First-principles data

formula & symmetry & system & method & result \\
\hline
rock-salt InTe & - & point defect In_{i}×, 32-atom simulation cell, In-rich chemical potentials & GGA-PBEsol & formation energy 1.9 eV \\
rhombohedral Si2CGe & R3m & (11-20) slab, 3.4 Å thin film & GGA-PBEsol & electron affinity 4.3 eV \\
arsenopyrite-type RuSbS & - & - & LDA & computed smallest direct gap 1.072 eV \\
orthorhombic sodium lithium silver fluoride Na2LiAg2F5 & Imm2 & - & GGA-PBE & electron effective mass 0.52 electron masses \\